Computed values

[MACE-MPA-0 (machine-learned potential)] Ga6NP2As3 (P3m1): bulk modulus K = 74 GPa
[MACE-MPA-0 (machine-learned potential)] Ba3HfTi2O9 (Cmmm), +1% uniaxial strain along [100]: cell volume per atom = 13.8 Å^3/atom
[PBE] InZnAg6 (P4/mmm, #123), uniaxial strain ∥ [100]: -2.4%, transverse dimensions constant: mean distance to the closest neighbouring atom = 2.862 Å, minimum first-shell distance around In = 2.916 Å, maximum distance from In to its first-shell neighbors = 2.994 Å
[MACE-MPA-0 (machine-learned potential)] MgPbS2 (R3m, #160): cell volume per atom = 29.1 Å^3/atom
[PBE] Sn2SSe (R-3m): ρ = 5.486 g/cm^3, mean distance to the closest neighbouring atom = 2.957 Å, lattice parameter a = 4.211 Å, c lattice constant = 20.60 Å, average nearest-neighbor distance at the 6-coordinate Sn site = 2.977 Å
[r2SCAN] zinc-blende SiGe (F-43m), +1.8% shear strain between [110] and [001]: lowest q = 0 optical phonon frequency ν_opt (minus sign if imaginary) = 411.3 cm⁻¹, mean clamped-ion dielectric constant = 12.97
[LDA] InLiTl2Cl6 (P-3m1, #164), under 2 GPa: cell volume per atom = 22.2 Å^3/atom
[PBE] Li2Na2OSe (R3m, #160), at the lattice parameters of Na2Li2OTe: calculated minimum vertical band gap = 1.453 eV
[MACE-MPA-0 (machine-learned potential)] NiCoRuSi6 (P3m1, #156), under 3 GPa: cell volume per atom = 13.6 Å^3/atom
[MACE-MPA-0 (machine-learned potential)] Ti2CuMnY4O12 (P-1, #2): cell volume per atom = 12.0 Å^3/atom
[SevenNet-l3i5 (machine-learned potential)] CrTaN2 (P-3m1, #164) (remark: without LO-TO splitting): ω_max(Γ) = 466 cm⁻¹
[LDA] NbBiPb2O6 (Pmm2, #25): calculated band-gap energy = 1.25 eV
[PBEsol+D3] InTe (P6_3/mmc, #194) (remark: without LO-TO splitting): ω_max(Γ) = 211 cm⁻¹
[MACE-MPA-0 (machine-learned potential)] GaNbC2 (P63mc), -1.5% biaxial strain in the (11-20) plane (remark: doubtful: it relaxed to a cell whose proportions differ from the given one's by over 8%): lowest q = 0 optical phonon frequency ν_opt (minus sign if imaginary) = 73.59 cm⁻¹
[LDA] TiCoCu2 (P4mm), +1% biaxial strain in the (001) plane: Fermi-level density of states = 0.465 states/eV per atom, mean Fermi velocity ⟨vF⟩ = 3.460 10⁵ m/s
[r2SCAN] TiScSnLaO6 (F-43m, #216): conduction-band effective mass = 0.95 m_0
[rigid-ion Morse (force field)] MgZn3O4 (Cm), -4.5% biaxial strain in the (100) plane, other dimensions held: total energy per atom referenced to zero strain = 56.21 meV per atom, mean in-plane normal stress in the tension-positive convention = -18.97 GPa
[PBEsol] PtNiAl2 (P4/mmm): lowest q = 0 optical phonon frequency ν_opt (minus sign if imaginary) = 111.1 cm⁻¹
[PBEsol] ZrTi2PdSi4 (Pm): electronic DOS in a window of about ±0.2 eV centered on the Fermi energy = 0.616 states/eV per atom
[GW (G0W0 from PBEsol)] wurtzite AlP (P6_3mc, #186): calculated band-gap energy = 2.76 eV; vs experiment: AlP (F-43m): band gap 2.45 eV (300 K, indirect)
[PBE] AlSc5N6 (C2/m, #12), ε_biax = +3% in the (001) plane (remark: doubtful: the gap is so narrow that the bands may be crossed or inverted): calculated minimum vertical band gap = 0.373 eV
[LAK] VTaTiN3 (Imm2, #44): formation enthalpy = -1.30 eV per atom
[PBEsol] NbTaZr2Si4 (Pmmm): calculated band-gap energy = 0.00 eV
[MACE-MPA-0 (machine-learned potential)] HfSi2 (Fm-3m): relative energy vs. the Fddd polymorph = 704.1 meV per atom